amorphous HfSiO4 with one added La atom, averaged over the lowest-energy site in each cell
functional: r²SCAN
remark: not checked against measurements; a learned potential made the glass; charge or spin leaves the guest in some cells; a charge between them is left out, as it didn't stay on the guest
(+3/+1) transition level above the valence band: 3.34 eV

4H-silicon carbide, pair made of a chlorine atom occupying a carbon lattice site and the carbon self-interstitial (Cl(C)–C(i)), C(h) site, total magnetization 0 μ_B (q = +1) and 1 μ_B (q = 0), metastable structure at q = +1
functional: DD-r2SCAN
remark: it has rearranged away from the named sites; from an extrapolated curve; such barriers missed their lab check, and real ones can be far lower
classical activation energy for electron capture at charge +1, from the CC diagram: 0.17 eV

a-In-Ga-O (In:Ga = 1:5) containing an F_i defect
functional: r²SCAN
remark: a learned potential made the glass; not checked against measurements; a lower hop is often missed; one hop doesn't show how mobile it is
site-to-site standard deviation of the lowest single-hop migration barrier of F in charge state -1: 0.48 eV

[Ce(SO4)(H2O)7]²⁺(aq), tricapped trigonal prismatic, singlet, ligand bound by 2 sulfuryl O; ligand, in any protonation state: sulfate
functional: ωB97M-V/SMD//B3LYP-D4 with no outer waters
lowest Wiberg bond order from Ce to the ligand's sulfuryl O: 0.65
highest Wiberg bond order from Ce to the ligand's sulfuryl O: 0.70
lowest Ce–OH2 Wiberg bond index: 0.39
highest WBI among the Ce–H2O bonds: 0.42

Si(100) 2×1 with both atoms of every dimer bearing one Cl, etch step Cl(g) → Cl (on its neighbour Si), with none of the surface's bonds parted (the first reaction of Cl• near the Si-Si back bond of (*O)(*Si)(*SiCl)SiCl; O inserted in one of its back bonds), cell area 1.18 nm²
functional: rev-vdW-DF2//r2SCAN+rVV10
remark: r2SCAN+rVV10 missed its lab check on barriers; another bond may react more easily; its electronic state is in doubt; semilocal DFT tends to lower or remove radicals' barriers; the etchant has already bound at the start; the path was followed in a higher electronic state; the saddle may be that of another motion
forward activation energy, relative to the initial state (IS): 0.05 eV

bare (110) facet of RuO2, etch step CH3F(g) → CH3 (on 1 Ru) + F (on 1 Ru) (CH3F breaking its C-F bond), cell area 1.18 nm²
functional: rev-vdW-DF2//r2SCAN+rVV10
remark: not checked against measurements; its electronic state is in doubt; r2SCAN+rVV10's magnetism here may be an artefact
adsorption energy of the reactant in the initial state, negative when bound: -0.75 eV
energy of reaction, separated reactants to product: -0.74 eV

wurtzite gallium(III) nitride, pair made of an arsenic atom occupying a nitrogen lattice site and a boron atom occupying a gallium lattice site (As(N)–B(Ga)), charge 0, Cs symmetry, local vibrational mode: the 2nd highest of 5
functional: PBEsol at r2SCAN's lattice
remark: may lie within the host's longitudinal optical band
harmonic wavenumber ν̃: 757 cm⁻¹

zirconium disilicide [Cmcm], vacancy-assisted gold migration, on Zr's site, paired with a Zr vacancy, axes c < a < b
functional: RPBE on r2SCAN geometries
remark: the same calculation in r2SCAN missed its lab check
diffusion activation energy at constant vacancy concentration: 3.31 eV

vanadium disilicide [P6222], pair made of a boron interstitial and a vanadium monovacancy (B(i)–v(V)), in a hole beside the vacant site
functional: RPBE
remark: not checked against measurements
formation energy relative to that of off-center B on V's site: -0.80 eV
formation energy relative to the most stable B site in the extreme V-rich limit, where a native defect has zero formation energy: 3.63 eV
formation energy relative to the most stable B site in the extreme Si-rich limit, where a native defect has zero formation energy: 0.00 eV
formation energy above that of the most favorable B site, for chemical potentials at the middle of their allowed range: 1.21 eV

amorphous 2:1:2 indium-gallium-zinc oxide, O atom (bonded to 3 In and 1 Zn at 2.06 to 2.23 Å), defect-free, melt-quenched sample 6
functional: r²SCAN
remark: such values missed their lab check; a learned potential made the glass
¹⁷O NMR quadrupolar coupling parameter C_Q: -3.46 MHz
EFG asymmetry parameter η: 0.73

SiClI* → SiCl* + I* on Si/Ti-terminated Ti5Si3(0001)
functional: r2SCAN+rVV10//rev-vdW-DF2
remark: not checked against measurements; run without spin, with rev-vdW-DF2's change with spin added; the program warned about an electronic state
reaction energy at infinite separation of the adsorbed species: -0.90 eV

amorphous Si3N4 with 4.3 NH2 and 4.3 NH per nm², band of the symmetric N-H stretch of hydrogen-bonded NH2 bonded to Si (one mode per cell) at the reacting site after the step N-H* + Hf(NMe2)4 → N-Hf(NMe2)3* + HNMe2, 1.2 nm² cell
functional: rev-vdW-DF2
remark: such values missed their lab check in r2SCAN+rVV10; one small patch, and a learned potential made the glass; the product may have lower forms
band position (harmonic approximation): 3410 cm⁻¹

SrO-terminated tetragonal SrTiO3 (001), originally clean, after adsorbing 9.9 HF per square nanometre, cell area 1.21 nm²
functional: r2SCAN+rVV10
remark: a rebuilt layer, which a real surface needn't reach
broken back-bond count per simulation cell: 16

hexagonal La2O3(0001) hydroxylated to 10.0 OH groups/nm², surface O atom (bonded to H and 2 La, and to Zr of the adsorbate; 0.1 Å above the adsorbate-free surface's top heavy atom) beside the adsorbed product of the step O-H* + Zr(NMe2)4 → O-Zr(NMe2)3* + HNMe2, adsorbate coverage of 0.83 per nm²
functional: r2SCAN ΔSCF on r2SCAN+rVV10 geometries
remark: its lab check passed, but had no case like this; one of several forms of this termination; the surface is metastable, as it has a lower form; the product may have lower forms; a little less sure, as it converged slowly
O 1s binding energy (referenced to the vacuum level of the adsorbate-free surface, calibrated to one measured line): 534.75 eV

monoclinic zirconium dioxide [P21/c], pair made of a fluorine atom occupying an oxygen lattice site and a gallium atom occupying a zirconium lattice site (F(O)–Ga(Zr)), charge +1, spin 1/2, on the O site with 3 Zr at a mean 2.09 Å, about C1 symmetry, nucleus: Zr with 7 O at 2.04 to 2.33 Å, 2.33 Å from the atom with the most spin
functional: PBEsol on HSE06 geometries
remark: a lower, rearranged state exists
quadrupolar coupling constant of ⁹¹Zr: -33.9 MHz
atomic spin population (Voronoi partitioning): -0.011 electrons

one Y atom on suspended single-layer 1T-PtS2 with a closest-spaced pair of V_S, one per face
functional: r2SCAN+rVV10
remark: this method missed its lab check; the empty opening is metastable; a lower state that displaces an atom of the sheet isn't counted
−ΔE_ads at the most stable site, relative to the free atom: 7.52 eV
lowest-energy-site energy with respect to bulk yttrium: -3.19 eV
lowest-energy-site energy with respect to an adatom on the pristine monolayer: -2.69 eV

polar orthorhombic (Pca21) Hf0.5Zr0.5O2 with Sr on 3.12% of the cation sites and compensating vacancies on 1.56% of the O sites, (001) film at +3% biaxial strain, one quasi-random Zr16Hf15SrO63 cell, lowest unconstrained path found for polarization reversal in 32 formula units
functional: r2SCAN+rVV10
remark: not checked against measurements; the path passes a structure below both polar states; its saddle is one of uniform reversal
polarisation switching barrier: 8.2 meV per formula unit

osmium [P63/mmc], vacancy-assisted palladium migration, substitutional on the Os site, paired with V_Os
functional: r²SCAN
q_Bader(Pd) at the transition state: -0.18 e
transition-state palladium magnetic moment: 0 μ_B
saddle-point relaxation volume: -0.1 Å3
minimum Pd-Os distance at the transition state: 2.69 Å

reaction 1/4 [CuCl]4(g) + SiH(CH3)3(g) → Cu(s) + SiCl(CH3)3(g) + 1/2 H2(g)
functional: CCSD(T) with measured sublimation enthalpies
ΔH_rxn(298 K): -0.82 eV

germanium vacancy (V_Ge) near the interface of SiO2 with (001)-oriented Si0.5Ge0.5 biaxially strained to match silicon, 6.4 Å into Si0.5Ge0.5 from interface 1, 2 Ge/2 Si-bonded site, E_F at VBM(Si0.5Ge0.5), Ge reservoir
functional: HSE06
remark: one site in one model; not checked against measurements
E^f (q = -3): 5.10 eV

gas-phase reaction of CoCl2 with CH3CH2I giving the oxidative-addition product Co(C2H5)Cl2I
functional: transition-state theory with Eckart tunneling on ωB97M-V//ωB97X-D3(BJ)
remark: this method missed its lab check on rates; needs a change of spin, so may be far slower; may be far slower at low pressure; backside and radical paths weren't searched
log10 k at 100 °C (quartet path, high-pressure limit, k in cm³ molecule⁻¹ s⁻¹): -27.5
log10 k at 200 °C (quartet path, high-pressure limit, k in cm³ molecule⁻¹ s⁻¹): -24.6
log10 k at 300 °C (quartet path, high-pressure limit, k in cm³ molecule⁻¹ s⁻¹): -22.6
log10 k at 400 °C (quartet path, high-pressure limit, k in cm³ molecule⁻¹ s⁻¹): -21.2

B2H6 on the fluorinated rutile TiO2(110) surface carrying 5.2 terminal and 5.2 bridging F atoms per nm², molecular adsorption, coverage 0.87 nm⁻²
functional: rev-vdW-DF2//r2SCAN+rVV10
remark: not checked against measurements; depends on the slab's thickness; the surface is metastable, as it has a lower form; at best metastable, as a reacted form is lower in r2SCAN+rVV10
energy of adsorption, negative when adsorption is favorable: -0.19 eV

the aqueous cleavage of the Si-N bond of SiF3-NHBH2 (a cluster model of SiBN) by OH⁻, 3 further explicit waters, etchant at 1 mol/L, associative path
functional: PBE0-D3(BJ)/SMD//B3LYP-D4
remark: this method missed its lab check; ωB97M-V's Si-N barriers are far below those from measured etch rates
ΔG‡(25 °C, largest rise from reactants or any earlier minimum): 88.9 kJ mol⁻¹
log10(k_Eyring/s⁻¹) per bond at 25 °C with 1 mol/L etchant: -2.8

W(CO)6 on the clean bixbyite Y2O3(111) surface, molecular adsorption, coverage 0.52 nm⁻²
functional: r2SCAN+rVV10
remark: not checked against measurements
energy of adsorption, negative when adsorption is favorable: -2.13 eV